Calculated properties

HSE06 on r2SCAN geometries gives an In atom (bonded to 5 O at 2.11 to 2.23 Å) in amorphous In-Ga-Zn oxide (In:Ga:Zn = 5:1:3) (defect-free, quenched sample 6) (remark: such values missed their lab check, which had only other elements; a learned potential made the glass; the sign means little, as η is near 1) a QCC C_Q for In-115 of 177 MHz. rev-vdW-DF2 gives C2 on Si-precovered (14.4 Si/nm²) Ru/Si-terminated CsCl-type RuSi(110) (surface cell area 0.97 nm²) a nearest surface Si distance from adsorbate C of 1.82 Å and a C–C bond distance in the adsorbate of 1.38 Å. rev-vdW-DF2 predicts that gaseous Co(C6H12N3OS)3 (C6H12N3OS has SMILES CN(C)C(=O)N=C([S-])N(C)C) (from the crystal with space group P21/c, 4 formula units per primitive cell) has a μ of 2.23 D, a mean r(Co–O) of 1.936 Å and a mean r(Co–S) of 2.191 Å. HISS predicts that a regular Hf-O bond near the interface of HfO₂ on Ge(001) (1.8 Å into the amorphous HfO2 from interface 1, the upper (001) face of Ge against HfO2, total charge 0, reaction: Hf-O + H2 → Hf-H + H-O) (remark: one path at one site in one model; an end point may not be fully relaxed; not checked against measurements) has an initial-state energy on the reaction path, measured from the bare neutral site and isolated H₂ of 0.27 eV and an EFS relative to neutral site + H₂(g) of 1.40 eV.